[r²SCAN on HSE06 geometries] GaN, Mn–P defect pair (Mn_Ga–P_N), charge state +2, S = 1, approximately C_3v symmetry: net spin on all the Ga atoms = 0.11 electrons, net spin on all the Mn atoms = 2.05 electrons, net spin on all the N atoms = -0.11 electrons, net spin on all the P atoms = -0.05 electrons